Relaxed structures from a DFT study of interstitial W at the perfect screw dislocation in Si (Fd-3m)

They can include metastable forms and reference structures, such as a clean host or a free molecule. Learned potentials proposed many of the starting structures, and made any amorphous part.

The defect in the dipole's cell (Si576W, charge -1), relaxed in r2SCAN:
577
Lattice="20.3435 -18.8596 1.9249 19.8426 18.8596 -1.9245 0 0 15.3992" pbc="T T T"
Si 28.877 9.844 -0.932
Si 13.284 8.957 -0.701
Si 26.644 9.094 -0.72
Si 13.278 6.604 -0.631
Si 15.505 9.76 -0.571
Si 15.511 12.115 -0.555
Si 24.409 13.017 -0.577
Si 17.762 5.87 -0.463
Si 24.422 5.935 -0.515
Si 19.971 9.038 -0.496
Si 22.191 9.848 -0.533
Si 22.188 12.206 -0.488
Si 17.725 12.929 -0.461
Si 24.42 3.58 -0.362
Si 19.979 6.681 -0.447
Si 22.218 2.765 -0.277
Si 17.793 3.517 -0.317
Si 17.711 15.284 -0.337
Si 19.92 16.104 -0.308
Si 19.865 18.455 -0.065
Si 26.669 -0.379 0.047
Si 15.748 0.361 -0.021
Si 22.277 0.413 -0.033
Si 39.072 0.387 -0.009
Si 13.579 -0.452 0.053
Si 5.597 0.443 0.074
Si 28.79 0.534 0.297
Si 24.643 -3.511 0.403
Si 13.512 -2.81 0.364
Si 5.48 2.786 0.356
Si 34.518 3.477 0.385
Si 32.298 2.669 0.523
Si 11.323 -3.695 0.648
Si 26.864 -2.706 0.552
Si 7.714 3.507 0.608
Si 11.308 -6.013 0.724
Si 7.705 5.881 0.703
Si 29.146 -6.678 0.838
Si 30.001 6.695 0.873
Si 30.014 9.05 0.938
Si 9.921 6.647 1.048
Si 9.922 9.009 0.968
Si 9.051 -6.663 1.055
Si 31.369 -5.926 1.166
Si 27.753 6.016 1.184
Si 12.16 9.747 1.182
Si 25.535 9.87 1.247
Si 31.375 -3.561 1.253
Si 12.203 2.678 1.348
Si 27.735 3.694 1.276
Si 14.407 5.841 1.342
Si 25.54 12.23 1.303
Si 6.764 -2.66 1.377
Si 16.63 6.639 1.434
Si 23.315 6.713 1.421
Si 16.625 8.994 1.376
Si 23.312 9.071 1.379
Si 18.844 9.804 1.427
Si 14.392 12.879 1.355
Si 4.545 -3.481 1.495
Si 33.598 -2.804 1.49
Si 14.424 3.484 1.492
Si 21.099 5.903 1.489
Si 18.838 12.159 1.463
Si 21.055 12.97 1.459
Si 10.289 -0.547 1.605
Si 18.912 2.732 1.647
Si 25.556 2.798 1.556
Si 21.119 3.547 1.635
Si 21.029 15.323 1.595
Si 33.525 -0.452 1.768
Si 23.349 -0.382 1.94
Si 2.206 0.42 1.895
Si 12.409 0.355 1.886
Si 19.004 0.384 1.927
Si 25.513 0.44 1.884
Si 35.736 0.361 1.891
Si 16.795 -0.433 1.967
Si 6.674 -0.336 2.024
Si 19.145 -16.121 2.168
Si 21.358 -15.305 2.194
Si 21.285 -3.541 2.217
Si 16.84 -2.785 2.194
Si 21.339 -12.951 2.33
Si 19.09 -6.701 2.342
Si 14.626 -3.588 2.296
Si 23.496 -2.726 2.267
Si 35.658 2.704 2.255
Si 4.353 3.575 2.281
Si 16.875 -12.218 2.373
Si 23.558 -12.15 2.407
Si 16.872 -9.86 2.425
Si 23.561 -9.793 2.441
Si 19.094 -9.057 2.383
Si 14.636 -5.942 2.424
Si 21.309 -5.895 2.353
Si 14.652 -13.02 2.467
Si 25.79 -6.634 2.515
Si 10.157 -2.768 2.516
Si 12.41 -9.084 2.629
Si 25.782 -8.989 2.577
Si 12.419 -6.736 2.635
Si 28.042 -3.505 2.584
Si 31.158 3.492 2.567
Si 28.027 -5.871 2.701
Si 8.81 2.866 2.656
Si 31.149 5.858 2.711
Si 28.814 0.567 2.798
Si 8.709 0.56 2.931
Si 28.89 9.841 2.916
Si 7.931 -5.852 3.045
Si 11.055 5.845 3.042
Si 32.513 -6.766 3.092
Si 28.913 2.875 3.094
Si 26.656 9.094 3.146
Si 7.946 -3.486 3.159
Si 30.264 -2.803 3.176
Si 11.06 3.48 3.183
Si 13.28 6.629 3.227
Si 26.652 6.743 3.161
Si 13.275 8.989 3.159
Si 24.438 5.936 3.34
Si 15.504 9.766 3.285
Si 22.186 9.843 3.314
Si 15.502 12.118 3.304
Si 24.405 13.007 3.265
Si 34.74 -3.636 3.382
Si 17.753 5.865 3.385
Si 19.971 6.677 3.4
Si 19.966 9.033 3.352
Si 22.184 12.2 3.359
Si 17.716 12.934 3.395
Si 36.938 -2.795 3.526
Si 3.394 -2.714 3.477
Si 15.563 2.695 3.477
Si 17.778 3.51 3.531
Si 24.457 3.579 3.482
Si 17.695 15.291 3.523
Si 22.251 2.766 3.577
Si 19.905 16.106 3.553
Si 3.238 -0.374 3.817
Si 36.914 -0.439 3.755
Si 26.797 -0.327 3.752
Si 15.614 0.354 3.837
Si 32.528 0.352 3.792
Si 39.107 0.383 3.815
Si 19.828 18.455 3.824
Si 13.387 -0.459 3.934
Si 20.139 -0.399 3.881
Si 5.405 0.439 3.897
Si 22.341 0.419 3.871
Si 30.416 -0.584 4.035
Si 22.486 -16.092 4.095
Si 18.03 -15.344 4.132
Si 17.965 -3.567 4.133
Si 20.179 -2.752 4.116
Si 24.65 -3.486 4.248
Si 13.496 -2.803 4.213
Si 5.463 2.797 4.209
Si 34.521 3.482 4.244
Si 18.003 -12.987 4.276
Si 24.68 -12.932 4.335
Si 20.223 -12.179 4.267
Si 20.22 -9.822 4.309
Si 15.761 -6.724 4.337
Si 22.442 -6.658 4.302
Si 17.981 -5.922 4.262
Si 13.536 -12.236 4.44
Si 15.758 -9.081 4.368
Si 22.442 -9.017 4.352
Si 24.665 -5.85 4.396
Si 26.869 -2.663 4.367
Si 32.304 2.679 4.391
Si 26.904 -12.154 4.506
Si 13.538 -9.883 4.506
Si 26.906 -9.799 4.519
Si 11.263 -3.522 4.463
Si 7.652 3.682 4.495
Si 11.268 -5.896 4.559
Si 7.663 6.001 4.569
Si 29.144 -6.693 4.69
Si 30.027 6.654 4.71
Si 29.135 -9.05 4.763
Si 9.924 9.02 4.819
Si 30.023 9.02 4.777
Si 9.051 -6.656 4.91
Si 9.916 6.663 4.894
Si 31.398 -6.036 4.998
Si 27.799 5.919 5.029
Si 31.414 -3.719 5.058
Si 27.813 3.561 5.116
Si 12.154 9.77 5.06
Si 25.525 9.882 5.092
Si 6.772 -2.688 5.197
Si 12.211 2.647 5.226
Si 14.405 5.829 5.19
Si 16.625 8.993 5.229
Si 23.308 9.073 5.225
Si 25.529 12.235 5.155
Si 14.385 12.882 5.224
Si 4.551 -3.497 5.334
Si 33.624 -2.888 5.295
Si 14.43 3.467 5.347
Si 21.094 5.907 5.334
Si 16.628 6.635 5.287
Si 23.309 6.716 5.262
Si 18.846 9.803 5.276
Si 18.842 12.159 5.311
Si 21.061 12.972 5.307
Si 25.604 2.794 5.401
Si 21.04 15.329 5.441
Si 33.744 -0.559 5.541
Si 8.693 0.533 5.452
Si 18.91 2.735 5.489
Si 21.12 3.552 5.472
Si 6.572 -0.367 5.73
Si 35.858 0.349 5.724
Si 18.983 0.384 5.741
Si 16.791 -0.436 5.764
Si 23.555 -0.358 5.804
Si 2.191 0.415 5.803
Si 25.813 0.462 5.754
Si 12.306 0.324 5.879
Si 19.16 -16.128 6.019
Si 21.369 -15.314 6.045
Si 16.834 -2.785 6.032
Si 14.622 -3.593 6.139
Si 21.314 -3.522 6.072
Si 23.537 -2.704 6.128
Si 35.659 2.685 6.105
Si 4.348 3.573 6.141
Si 21.345 -12.959 6.181
Si 16.88 -12.212 6.227
Si 19.101 -9.048 6.236
Si 19.103 -6.69 6.196
Si 21.325 -5.88 6.206
Si 14.659 -13.017 6.326
Si 23.565 -12.155 6.258
Si 16.879 -9.854 6.278
Si 23.562 -9.799 6.291
Si 14.636 -5.946 6.265
Si 25.788 -9.018 6.422
Si 12.412 -6.726 6.436
Si 25.788 -6.656 6.359
Si 28.015 -3.503 6.406
Si 8.818 2.754 6.363
Si 12.409 -9.083 6.45
Si 28.009 -5.869 6.543
Si 10.165 -2.877 6.508
Si 30.39 -0.585 6.492
Si 31.162 3.475 6.451
Si 31.159 5.844 6.573
Si 28.883 9.837 6.741
Si 10.271 -0.572 6.783
Si 7.914 -5.848 6.896
Si 30.258 -2.872 6.886
Si 11.038 5.842 6.884
Si 32.497 -6.736 6.99
Si 7.914 -3.486 7.034
Si 28.943 2.821 7.027
Si 11.027 3.476 7.005
Si 26.646 6.738 6.961
Si 13.28 8.961 7.002
Si 26.652 9.086 6.97
Si 13.276 6.607 7.071
Si 15.502 9.763 7.138
Si 24.41 13.014 7.124
Si 34.715 -3.633 7.248
Si 17.761 5.873 7.237
Si 24.433 5.936 7.173
Si 19.971 9.038 7.203
Si 22.191 9.848 7.165
Si 15.504 12.118 7.16
Si 22.188 12.206 7.211
Si 17.721 12.927 7.243
Si 3.414 -2.716 7.32
Si 32.467 0.199 7.337
Si 15.581 2.702 7.332
Si 24.456 3.582 7.308
Si 19.978 6.682 7.251
Si 36.913 -2.796 7.393
Si 22.247 2.768 7.411
Si 17.791 3.519 7.382
Si 17.702 15.282 7.367
Si 19.912 16.102 7.396
Si 22.319 0.415 7.648
Si 19.848 18.454 7.642
Si 3.37 -0.373 7.675
Si 20.105 -0.402 7.692
Si 36.849 -0.446 7.667
Si 15.742 0.362 7.675
Si 39.043 0.378 7.703
Si 13.575 -0.452 7.751
Si 26.933 -0.276 7.819
Si 5.594 0.444 7.777
Si 22.477 -16.092 7.962
Si 18.026 -15.349 7.979
Si 17.954 -3.563 7.977
Si 20.167 -2.752 7.955
Si 29.143 0.69 8.002
Si 18.003 -12.994 8.126
Si 20.222 -12.18 8.114
Si 17.973 -5.919 8.109
Si 24.692 -3.472 8.103
Si 13.51 -2.81 8.062
Si 32.286 2.389 8.149
Si 5.48 2.787 8.057
Si 34.452 3.4 8.081
Si 24.681 -12.932 8.195
Si 20.223 -9.822 8.159
Si 15.755 -9.078 8.218
Si 22.446 -9.013 8.2
Si 15.753 -6.722 8.187
Si 22.454 -6.651 8.152
Si 24.681 -5.841 8.244
Si 13.53 -12.219 8.291
Si 11.322 -3.696 8.346
Si 26.924 -2.646 8.254
Si 7.713 3.508 8.309
Si 26.897 -12.134 8.405
Si 13.529 -9.858 8.353
Si 26.903 -9.784 8.396
Si 11.308 -6.014 8.42
Si 7.705 5.882 8.403
Si 29.136 -6.677 8.534
Si 29.982 6.708 8.519
Si 29.138 -9.04 8.615
Si 30.009 9.06 8.618
Si 9.052 -6.668 8.743
Si 9.921 6.65 8.748
Si 9.921 9.013 8.666
Si 31.347 -5.904 8.865
Si 31.331 -3.527 8.948
Si 27.761 3.687 8.93
Si 27.746 6.009 8.877
Si 12.157 9.76 8.881
Si 25.541 9.858 8.942
Si 12.203 2.678 9.047
Si 14.407 5.841 9.041
Si 25.543 12.222 9.001
Si 6.764 -2.659 9.075
Si 16.63 6.641 9.136
Si 23.319 6.712 9.109
Si 16.625 8.996 9.08
Si 23.315 9.069 9.074
Si 18.845 9.803 9.127
Si 14.38 12.901 9.07
Si 4.546 -3.483 9.195
Si 33.58 -2.871 9.166
Si 25.571 2.817 9.245
Si 14.424 3.484 9.191
Si 21.102 5.903 9.183
Si 18.839 12.158 9.163
Si 21.056 12.968 9.158
Si 10.288 -0.548 9.303
Si 18.917 2.732 9.339
Si 21.128 3.547 9.319
Si 21.03 15.322 9.293
Si 33.429 -0.55 9.38
Si 25.556 0.458 9.544
Si 23.383 -0.378 9.622
Si 35.645 0.341 9.592
Si 2.194 0.418 9.599
Si 12.408 0.355 9.585
Si 19 0.383 9.607
Si 16.792 -0.433 9.656
Si 6.677 -0.335 9.724
Si 19.135 -16.129 9.88
Si 21.35 -15.31 9.901
Si 21.291 -3.539 9.912
Si 16.839 -2.785 9.889
Si 21.336 -12.955 10.033
Si 19.09 -6.706 10.04
Si 14.625 -3.588 9.993
Si 23.506 -2.723 9.958
Si 35.606 2.685 9.959
Si 4.353 3.575 9.983
Si 16.852 -12.246 10.075
Si 23.556 -12.15 10.108
Si 16.863 -9.88 10.125
Si 23.561 -9.792 10.141
Si 19.087 -9.066 10.083
Si 14.635 -5.942 10.122
Si 21.311 -5.896 10.051
W 30.831 1.364 10.095
Si 14.626 -13.076 10.16
Si 25.793 -6.628 10.216
Si 10.157 -2.769 10.215
Si 12.41 -9.083 10.323
Si 25.782 -8.985 10.278
Si 12.418 -6.735 10.333
Si 28.04 -3.495 10.283
Si 28.03 -5.865 10.405
Si 8.813 2.866 10.355
Si 31.102 6.019 10.417
Si 30.968 3.721 10.54
Si 8.711 0.56 10.63
Si 28.884 9.844 10.607
Si 7.932 -5.857 10.736
Si 11.056 5.847 10.74
Si 32.503 -6.748 10.788
Si 26.655 9.084 10.849
Si 7.946 -3.49 10.854
Si 30.243 -2.768 10.918
Si 28.703 0.56 10.922
Si 28.788 2.953 10.899
Si 11.062 3.481 10.883
Si 13.282 6.63 10.924
Si 26.649 6.727 10.863
Si 13.276 8.992 10.854
Si 24.429 5.94 11.038
Si 15.503 9.775 10.988
Si 22.189 9.84 11.012
Si 15.499 12.132 11.009
Si 24.408 13.004 10.962
Si 34.715 -3.604 11.103
Si 17.756 5.862 11.083
Si 19.974 6.675 11.097
Si 19.97 9.031 11.05
Si 22.187 12.197 11.057
Si 17.717 12.936 11.093
Si 36.924 -2.794 11.229
Si 3.396 -2.715 11.175
Si 15.565 2.694 11.173
Si 17.781 3.507 11.225
Si 24.449 3.586 11.171
Si 17.697 15.293 11.219
Si 19.907 16.106 11.249
Si 22.243 2.768 11.268
Si 3.242 -0.375 11.513
Si 26.653 -0.386 11.498
Si 36.861 -0.44 11.45
Si 32.517 0.288 11.475
Si 15.615 0.353 11.531
Si 22.311 0.417 11.532
Si 39.07 0.381 11.515
Si 19.83 18.457 11.51
Si 13.388 -0.459 11.632
Si 20.117 -0.403 11.559
Si 5.408 0.439 11.594
Si 22.484 -16.093 11.797
Si 17.992 -15.363 11.839
Si 17.959 -3.571 11.828
Si 20.172 -2.756 11.807
Si 13.496 -2.803 11.911
Si 5.468 2.797 11.907
Si 34.436 3.458 11.939
Si 17.985 -13.004 11.977
Si 24.681 -12.932 12.034
Si 20.208 -12.191 11.967
Si 20.211 -9.833 12.009
Si 15.757 -6.726 12.034
Si 22.433 -6.667 12.002
Si 17.976 -5.926 11.958
Si 24.628 -3.502 11.95
Si 30.376 -0.623 11.997
Si 13.538 -12.237 12.132
Si 15.754 -9.084 12.065
Si 22.435 -9.026 12.051
Si 24.656 -5.863 12.098
Si 26.852 -2.707 12.082
Si 26.905 -12.152 12.206
Si 13.532 -9.881 12.204
Si 26.908 -9.797 12.218
Si 11.262 -3.522 12.162
Si 32.182 2.681 12.192
Si 7.655 3.683 12.194
Si 11.267 -5.896 12.257
Si 7.666 6.002 12.267
Si 29.148 -6.687 12.39
Si 29.981 6.708 12.44
Si 29.138 -9.046 12.464
Si 9.928 9.022 12.518
Si 29.999 9.059 12.491
Si 9.048 -6.654 12.605
Si 9.919 6.664 12.593
Si 31.401 -6.021 12.703
Si 31.419 -3.699 12.773
Si 27.769 5.909 12.759
Si 12.16 9.768 12.755
Si 25.525 9.881 12.792
Si 6.775 -2.692 12.894
Si 12.213 2.647 12.926
Si 27.731 3.533 12.929
Si 14.407 5.827 12.887
Si 16.628 8.989 12.923
Si 23.308 9.072 12.927
Si 25.529 12.234 12.855
Si 14.383 12.917 12.925
Si 4.553 -3.499 13.031
Si 33.602 -2.807 13.025
Si 14.434 3.465 13.044
Si 21.093 5.906 13.034
Si 16.631 6.632 12.983
Si 23.307 6.716 12.965
Si 18.848 9.801 12.973
Si 18.846 12.159 13.007
Si 21.064 12.971 13.004
Si 25.524 2.785 13.125
Si 21.044 15.328 13.136
Si 8.696 0.533 13.15
Si 18.907 2.733 13.185
Si 21.116 3.55 13.17
Si 33.686 -0.436 13.35
Si 6.576 -0.369 13.427
Si 18.981 0.382 13.434
Si 25.636 0.442 13.44
Si 35.85 0.372 13.442
Si 16.789 -0.437 13.46
Si 23.43 -0.384 13.488
Si 2.193 0.416 13.493
Si 12.31 0.324 13.579
Si 19.147 -16.13 13.717
Si 21.362 -15.317 13.743
Si 16.832 -2.787 13.73
Si 14.62 -3.593 13.837
Si 21.286 -3.539 13.77
Si 23.501 -2.727 13.824
Si 35.644 2.707 13.787
Si 4.351 3.573 13.837
Si 21.342 -12.961 13.878
Si 16.855 -12.228 13.924
Si 19.088 -9.06 13.934
Si 19.088 -6.702 13.894
Si 21.309 -5.895 13.905
Si 14.627 -13.038 14.027
Si 23.563 -12.158 13.956
Si 16.864 -9.866 13.977
Si 23.56 -9.802 13.99
Si 14.633 -5.948 13.963
Si 25.789 -9.02 14.122
Si 12.408 -6.726 14.136
Si 25.786 -6.658 14.06
Si 28.016 -3.508 14.122
Si 8.82 2.754 14.062
Si 12.4 -9.083 14.152
Si 28.013 -5.876 14.247
Si 10.166 -2.877 14.208
Si 31.07 3.518 14.182
Si 31.112 5.879 14.287
Si 30.428 -0.584 14.443
Si 10.274 -0.572 14.482
Si 7.915 -5.852 14.598
Si 30.272 -2.901 14.63
Si 11.04 5.842 14.583
Si 32.509 -6.738 14.684
Si 7.915 -3.489 14.734
Si 11.03 3.475 14.704
Si 26.632 6.747 14.682
Si 28.889 2.762 14.82
Si 34.715 -3.582 14.96
Si 3.417 -2.716 15.015
Si 15.582 2.702 15.033
Si 36.928 -2.785 15.088
Si 32.45 0.358 15.242
Si 3.373 -0.373 15.367
Si 20.077 -0.407 15.4
Si 36.887 -0.435 15.358
Si 22.48 -16.091 15.655
Si 18.019 -15.339 15.672
Si 17.946 -3.568 15.678
Si 20.157 -2.758 15.659
Si 18 -12.986 15.82
Si 20.22 -12.182 15.81
Si 17.966 -5.924 15.809
Si 24.682 -12.932 15.893
Si 20.217 -9.827 15.856
Si 15.747 -9.083 15.917
Si 22.439 -9.024 15.899
Si 15.746 -6.726 15.886
Si 22.436 -6.668 15.851
Si 24.659 -5.869 15.944
Si 13.509 -12.229 15.994
Si 26.899 -12.134 16.103
Si 13.518 -9.864 16.053
Si 26.905 -9.784 16.095
Si 29.142 -9.042 16.315
